DFT results

MnFe5Se6 [P-3m1], +1.2% biaxial strain in the (0001) plane by DFT (LDA) → density of states within about 0.4 eV of the Fermi level 1.116 states/eV per atom, spin polarisation near the Fermi level -4.72 %, largest spin moment on one atom 2.585 μB, mean in-plane stress, positive in tension 2.600 GPa